Calculations on the (001) surface of Ge2Te2S (space group Cmc21) (TeS termination above Ge) with r2SCAN+rVV10 yield a work function of 4.85 eV.